Compound & Method & ΔE$_{rxn}$ [kJ/mol] \\
\hline
the insertion of GeH2 into H3Si-SiH2Cl & MP2 (PySCF, basis: jun-cc-pV(Q+d)Z) & -197.46 \\
the insertion of GeH(CH3) into H3C-SiH3 & MP2 (Psi4) & -154.02 \\
the insertion of BF into H3Si-SiH3 & ωB97M-V (PySCF, def2-TZVPD) & -138.99 \\
SiF$_{2}$ + H$_{3}$Si–OH insertion reaction & CCSD(T) (PySCF, basis: cc-pV(T+d)Z) & -161.53 \\